Task: estimate the GGA-PBEsol result for Cd(Cu) (next to 3 Ag and 8 Al) in Al6Cu2AgCo [No. 156] (1/6 substitution).
Answer: lattice parameter along the a axis 4.174 angstrom, lattice constant c 10.13 angstrom, avg. dopant–NN distance (11 neighbors) 2.761 angstrom and relative change in mean atomic volume 2.911 %

Task: estimate the HSE06@PBE result for the (10-10) face of wurtzite ZnO [No. 186] (11.4 Å thin film).
Answer: calculated direct gap Eg,dir 2.503 eV
Experiment gives bulk ZnO (P63mc) a band gap of 3.44 eV (0 K).